Simulation summary

With r²SCAN+D3(BJ), we obtain for willemite-II Si3N4 (I-43d) (remark: doubtful: it includes the strain energy of another functional's geometry) an energy relative to the P63/m phase of 87.77 meV/atom.